r²SCAN on HSE06 geometries gives O-site Se (Se<sub>O</sub>) in bixbyite In<sub>2</sub>O<sub>3</sub> (charge +1, spin 1/2, about C1 symmetry, nucleus: In with 6 O at 2.12 to 2.25 Å, 3.51 Å from the atom with the most spin) (remark: this charge is never the stable one) a C<sub>Q</sub>(¹¹⁵In) of 107 MHz and a Voronoi atomic spin population ρ of -0.004 electrons.